First-principles data

[vdW-DF-cx] MgGa2SnN4 (space group I-42m): hole effective mass (harmonic mean over directions) = 0.374 m_0